DFT results

Compound & Space group & System & Method & Remark & ⟨ε⊥⟩ [%] \\
\hline
Sc4YN5 & I4/mmm, No. 139 & -1% uniaxial strain along [001] & GGA-PBEsol & - & 0.203 \\
ordered Mg0.5Zn0.5O & P4/mmm, No. 123 & -3% uniaxial strain along [110] & GGA-PBEsol & - & 1.014 \\
CrWN2 & P-3m1, No. 164 & -1% uniaxial strain along [0001] & GGA-PBEsol & doubtful & 0.267 \\
Sr3Ti2SnO9 & P4/mmm & -2.4% uniaxial strain along [001] & GGA-PBEsol & - & 0.573 \\
Ti3Co3GeSi2 & P-6 & +2.4% uniaxial strain along [1-100] & LDA & - & -0.710 \\
Hf6CN5 & P-3m1, No. 164 & -1% uniaxial strain along [1-100] & r²SCAN & - & 0.267 \\
ordered Sc0.75Al0.25N & R-3m, No. 166 & -0.8% uniaxial strain along [0001] & GGA-PBEsol & - & 0.144 \\
C14 ZrMn2 & P63/mmc & +1.5% uniaxial strain along [11-20] & GGA-PBEsol & - & -0.611 \\